DFT results

| Compound | Case | Theory | IP [eV] |
|---|---|---|---|
| Ge4Te3Se | two-dimensional structure | vdW-DF-cx | 4.44 |